Calculated properties

r2SCAN+rVV10 predicts that CsCl-type OsZr has a density of electronic states g(E) within roughly 0.2 eV on either side of the Fermi level of 0.167 states/eV per atom and an average electron speed at the Fermi level of 9.602 10⁵ m/s.
LDA predicts that RuRhCo2 in P3m1, No. 156 has a density of electronic states g(E) within roughly 0.2 eV on either side of the Fermi level of 1.070 states/eV per atom, an average electron speed at the Fermi level of 3.646 10⁵ m/s, a spin polarization near the Fermi level of -0.53 % and a largest atomic spin magnetic moment of 1.470 Bohr magnetons.